DFT (r2SCAN) run on low-density amorphous InGaZnO4 (5.24 g/cm³), Zn atom (bonded to 4 O; 3.80 Å from the defect) at interstitial H (charge -1; as a hydroxyl; nearest metals Ga at 2.5 Å, Ga at 2.7 Å, In at 2.7 Å, Ga at 3.3 Å and Zn at 3.3 Å) (remark: such values missed their lab check; a learned potential made the glass; metals trap two of the electrons, and in HSE06 such forms are almost never as stable as charge +1; includes a lasting rearrangement of the glass) finished: zinc-67 quadrupolar coupling C_Q = 39.9 MHz, asymmetry ηQ of the quadrupole coupling tensor = 0.42